{"compound": "corundum-type Ti2O3", "space_group": "R-3c", "system": "(0001) surface, slab thickness = 6.9 Å", "method": "PBEsol", "γ_surf [J/m2]": 1.85}
{"compound": "W2MoSi6", "space_group": "C222", "system": "(001) surface, 6.6 Å film", "method": "PBE", "γ_surf [J/m2]": 2.06}
{"compound": "ZrPdSn", "space_group": "F-43m", "system": "(110) surface, 6.7 Å film", "method": "PBEsol", "γ_surf [J/m2]": 1.90}
{"compound": "Bi2OSe2", "space_group": "P4/nmm", "system": "(100) surface, slab thickness = 4.0 Å", "method": "PBEsol", "γ_surf [J/m2]": 0.32}
{"compound": "B2 FeRh", "space_group": "Pm-3m", "system": "(110) surface, 8.5 Å film", "method": "PBE", "γ_surf [J/m2]": 1.92}
{"compound": "Mg2SnSiN4", "space_group": "I-4", "system": "(100) surface, slab thickness = 11.8 Å", "method": "PBEsol", "γ_surf [J/m2]": 2.91}
{"compound": "HfNbO4", "space_group": "Pmmn", "system": "(100) surface, 3.6 Å film", "method": "PET-OMat-S (machine-learned potential)", "γ_surf [J/m2]": 0.77}
{"compound": "D019 NbCo3", "system": "(0001) surface, slab thickness = 4.1 Å", "method": "SevenNet-0 (machine-learned potential)", "γ_surf [J/m2]": 1.80}
{"compound": "Ti2BC", "space_group": "P2_1/m", "system": "(100) surface, slab thickness = 8.7 Å", "method": "PET-OMat-S (machine-learned potential)", "γ_surf [J/m2]": 1.59}
{"compound": "Li2HfO3", "space_group": "C2/c", "system": "(010) surface, 4.5 Å film", "method": "MACE-MPA-0+D3(BJ) (machine-learned potential)", "γ_surf [J/m2]": 3.01}
{"compound": "CoPd", "space_group": "Pmmm", "system": "(110) surface, slab thickness = 8.5 Å", "method": "PET-OMat-S (machine-learned potential)", "γ_surf [J/m2]": 1.49}
{"compound": "PdNiGe2", "space_group": "Pmn2_1", "system": "(100) surface, slab thickness = 5.2 Å", "method": "r²SCAN", "remark": "doubtful: it includes the strain energy of another functional's geometry", "γ_surf [J/m2]": 1.28}
{"compound": "CeRuPO", "space_group": "P4/nmm", "system": "(100) surface, slab thickness = 4.0 Å", "method": "PBE", "γ_surf [J/m2]": 1.37}
{"compound": "GaAl4Sb5", "space_group": "Imm2", "system": "(100) surface, slab thickness = 8.7 Å", "method": "PBE+D3", "remark": "doubtful: it includes the strain energy of another functional's geometry", "γ_surf [J/m2]": 0.68}
{"compound": "Ti4AgCu", "space_group": "P4/mmm", "system": "(110) surface, 6.2 Å film", "method": "EAM (force field)", "γ_surf [J/m2]": 1.37}
{"compound": "rutile HfO2", "space_group": "P42/mnm", "system": "(001) surface, 4.9 Å film", "method": "PBE", "γ_surf [J/m2]": 2.24}
{"compound": "TiIrO4", "space_group": "Cmmm", "system": "(010) surface, slab thickness = 9.8 Å", "method": "PET-OMAD-S (machine-learned potential)", "γ_surf [J/m2]": 0.92}
{"compound": "α-quartz SiO2", "space_group": "P3_121", "system": "(0001) surface, slab thickness = 9.1 Å", "method": "SevenNet-l3i5 (machine-learned potential)", "γ_surf [J/m2]": 2.19, "expt.": "SiO2 (quartz, P3121): mean surface energy 0.78 J/m² (powder)"}
{"compound": "Na3As-type Li3P", "system": "(10-10) surface, slab thickness = 7.3 Å", "method": "PBE", "remark": "doubtful: it includes the strain energy of another functional's geometry", "γ_surf [J/m2]": 1.35}
{"compound": "corundum-type In2O3", "space_group": "R-3c", "system": "(0001) surface, slab thickness = 9.8 Å", "method": "PBE", "γ_surf [J/m2]": 1.03}
{"compound": "BaSi", "space_group": "Cmcm", "system": "(100) surface, slab thickness = 12.3 Å", "method": "PET-OMat-S (machine-learned potential)", "γ_surf [J/m2]": 0.62}
{"compound": "GaAl4As3Sb2", "space_group": "R3m", "system": "(11-20) surface, slab thickness = 8.3 Å", "method": "PBEsol", "γ_surf [J/m2]": 0.63}
{"compound": "HfCd", "space_group": "P4/nmm", "system": "(110) surface, slab thickness = 6.4 Å", "method": "PET-MAD-S 1.6 (machine-learned potential)", "γ_surf [J/m2]": 1.67}
{"compound": "TiMoN2", "space_group": "P-3m1", "system": "(10-10) surface, 7.4 Å film", "method": "PBE", "γ_surf [J/m2]": 1.97}